* Ni2Co3Al3 (space group P4mm, #99): DFT (PBEsol) total magnetic moment per atom 0.42 μB per atom
* LaRu2Ge2 (space group I4/mmm, #139): DFT (PBEsol) density of states within about 0.2 eV of the Fermi energy 0.461 states/eV per atom
* ordered InSe0.5S0.5 (space group P-3m1, #164): PBE+D3 CBM effective mass 0.09 m_e
* Na2NiCoAs2 (space group P-4m2, #115), (110)-plane biaxial strain: -1.5%: DFT (PBE) density of states within about 0.2 eV of the Fermi energy 0.676 states/eV per atom, spin polarization near the Fermi level -2.11 %, max. atomic spin moment ms 1.091 μB, ΔE vs. the undeformed cell 2.702 meV per atom, average of the two in-plane principal stresses (tension taken as positive) -1.514 GPa
* ordered Ga0.5Al0.5N (space group P3m1, #156), +1% uniaxial deformation along [1-100]: DFT (PBE) CBM effective mass 0.23 m_e
* cubic BaTiO3 (space group Pm-3m), +1% uniaxial strain along [001]: GW (G0W0@PBE) calculated energy gap 2.99 eV [observed: unstrained BaTiO3 (Pm-3m): band gap 3.41 eV (thermal gap from high-temperature equilibrium conductivity (above 600 C), conductivity minimum vs PO2)]
* BaCaHfZrO6 (space group I-4, #82): r2SCAN meta-GGA calculated energy gap 4.42 eV
* ordered Cd0.5Hg0.5Te (space group P3m1, #156), at 1 gigapascals: DFT-LDA lowest Γ-point phonon frequency excluding acoustic modes (imaginary reported as negative) 21.04 cm-1
* ZrSeTe (space group P-6m2, #187), +2% uniaxial deformation along [11-20]: PBE+D3(BJ) ΔE vs. the undeformed cell 1.582 meV per atom, uniaxial tensile stress (negative in compression) 1.040 GPa
* FePtNi6 (space group P4/mmm, #123), (001)-plane biaxial strain: -1.5%: EAM (force field) ΔE vs. the undeformed cell 2.782 meV per atom, average of the two in-plane principal stresses (tension taken as positive) -2.787 GPa
* Ta3Nb3Br16 (space group Cm), +1% biaxial strain in the (001) plane: SevenNet-l3i5+D3(BJ) (machine-learned potential) volume 25.8 Å^3/atom
* ZnSnO3 (space group R32, #155): r2SCAN meta-GGA a-axis length 5.274 Å, lattice constant c 14.24 Å, ρ_calc 6.742 g/cm3, ⟨dNN⟩ 2.031 Å
* Ta2WCN2 (space group Pm, #6), +3.6% uniaxial deformation along [001]: DFT (PBEsol) density of states within about 0.2 eV of the Fermi energy 0.151 states/eV per atom
* Ag2TaNbO6 (space group R3), +0.8% biaxial strain in the (11-20) plane: r2SCAN meta-GGA a-axis length 5.550 Å, lattice constant c 13.92 Å, ρ_calc 7.918 g/cm3, ⟨dNN⟩ 2.016 Å, smallest first-neighbour distance of tantalum 1.902 Å, longest Ta bond length in the first coordination shell 2.121 Å
* ReNb (space group Pm-3m, #221), at 4 gigapascals: DFT (PBE) bulk elastic modulus 286 GPa
* rock-salt PbTe (space group Fm-3m, #225): GW (G0W0@LDA) calculated energy gap 1.08 eV [observed: band gap 0.29 eV (bulk)]
* Sn2BiTaO6 (space group Pmm2): PBE0 calculated direct band gap 3.268 eV
* FePt2Ni (space group P4/mmm, #123): MACE-MPA-0 (machine-learned potential) volume 13.8 Å^3/atom
* ordered Ge0.5Si0.5O2 (space group Cmmm, #65): rigid-ion Morse (force field) (remark: without LO-TO splitting) highest optical phonon frequency at Γ 1003 cm-1
* Na9Sn4 (space group Cmcm, #63), (001)-plane biaxial strain: +2%: r2SCAN meta-GGA calculated energy gap 0.00 eV
* CeOS (space group F-43m, #216): DFT (PBE) lowest Γ-point phonon frequency excluding acoustic modes (imaginary reported as negative) 116.0 cm-1, birefringence Δn (ne − no) 0.000
* PbSnO3 (space group P4mm, #99): DFT (PBEsol) lowest Γ-point phonon frequency excluding acoustic modes (imaginary reported as negative) -65.92 cm-1
* MgCdSSe (space group R3m, #160), -1.2% uniaxial deformation along [0001]: PET-OMat-S (machine-learned potential) (remark: without LO-TO splitting) highest optical phonon frequency at Γ 327 cm-1
* Ag3Cu3Bi2 (space group Pmm2, #25): DFT (PBEsol) density of states within about 0.2 eV of the Fermi energy 0.406 states/eV per atom
* La3YO6 (space group Cm), +2% biaxial strain in the (001) plane, other dimensions held: DFT (PBEsol) CBM effective mass 1.20 m_e
* rhombohedral graphite (C) (space group R-3m, #166), (0001)-plane biaxial strain: +1%: DFT-LDA lowest Γ-point phonon frequency excluding acoustic modes (imaginary reported as negative) 881.4 cm-1
* ordered TaAs0.5P0.5 (space group Imm2, #44): DFT (PBE) a-axis length 3.379 Å, lattice constant b 3.420 Å, lattice constant c 11.60 Å, ρ_calc 11.59 g/cm3, ⟨dNN⟩ 2.560 Å, smallest first-neighbour distance of arsenic 2.612 Å
* Zn6SeTe5 (space group P3m1), +2% uniaxial strain along [1-100], other dimensions held: HSE06@PBE calculated direct band gap 1.463 eV
* Sr3Co2Ga6 (space group Immm, #71): DFT (PBE) calculated lowest unoccupied minus highest occupied band energy on the Brillouin-zone sampling grid (can exceed the band gap, 0 if smaller than 0.1 eV) 0.00 eV
* Cr2WMoN4 (space group Pmm2, #25), (001)-plane biaxial strain: +0.75%: DFT (PBEsol) total magnetic moment per atom 0.23 μB per atom
* 10H-SiC (space group P3m1, #156): HSE06@PBE calculated direct band gap 4.170 eV [observed: SiC (cubic, F-43m): smallest direct gap 6.0 eV (300 K)]
* spinel CdGa2O4: DFT (PBE) a-axis length 8.737 Å, ρ_calc 6.291 g/cm3, ⟨dNN⟩ 2.057 Å, smallest first-neighbour distance of gallium 2.040 Å, longest Ga bond length in the first coordination shell 2.040 Å [observed: a = 8.57 Å (spinel), density 6.62 g/cm³ (spinel, X-ray density)]